Calculated properties

Ir2Si3 in P63/mmc; r2SCAN; average DOS within approximately ±0.2 eV of the Fermi level 0.292 states/eV per atom